crystal & case & functional & Bader charge of one Hf atom 3.8 Å from the defect center [e] & Bader charge of one O atom 3.9 Å from the defect center [e] \\
\hline
baddeleyite-type hafnium dioxide & defect pair of silicon substituting for hafnium and interstitial lithium, net charge +1 e & r2SCAN & 2.64 & -1.35 \\